Calculated properties

Q: What does r²SCAN give for Ca2Ir2GeSi (P4mm)?
A: The calculated band gap is 0.00 eV.

Q: What does r2SCAN+rVV10 give for Nb2IrS6 (C2/m)?
A: The calculated band gap is 0.00 eV.

Task: estimate the HSE06 result for Ba2Tb2Cu2Ti2O11 (P4/mmm) (remark: 4f levels left out).
Answer: calculated band gap 2.77 eV

Q: What does HSE06 give for Mg14CrVO16 (Pmmm)?
A: The calculated band gap is 2.44 eV.

Task: estimate the HSE06 result for CuPt3O6 (Cmmm).
Answer: calculated band gap 0.15 eV

Task: estimate the r²SCAN result for CuAsOSe (P21).
Answer: calculated band gap 0.93 eV

Task: estimate the r²SCAN result for La2CuMnSe5 (Cmc2_1).
Answer: calculated band gap 0.00 eV

Task: estimate the r²SCAN result for LaYCo4P4 (P4/mmm).
Answer: calculated band gap 0.00 eV